Simulation summary

PBEsol ΔSCF on r2SCAN+rVV10 geometries predicts that a surface Al atom (bonded to H and 3 O; 0.3 Å above the adsorbate-free surface's top heavy atom) beside intact adsorbed trisilylamine on bare α-Al2O3(0001) (coverage 0.73 per nm²) (remark: its lab check passed, but had no case like this; its calibration, in a metal, may not carry over; at best metastable, as a reacted form is lower) has a core-level Al 2p3/2 binding energy (from the vacuum level of the adsorbate-free surface, calibrated to one measured line) of 78.16 eV.

RPBE ΔSCF on r2SCAN+rVV10 geometries gives a surface Al atom (bonded to 6 Ni and 3 Al, and to O of the adsorbate; 0.2 Å above the adsorbate-free surface's top heavy atom; one of 2 alike) beside intact adsorbed Si(OEt)4 on bare NiAl(110) (coverage 1.08 per nm²) (remark: its lab check passed, but had no case like this; partly dissociated, with a bond stretched by over 18%; its calibration, in a metal, may not carry over) a core-level Al 2p3/2 binding energy (from the Fermi level, calibrated to one measured line) of 72.83 eV.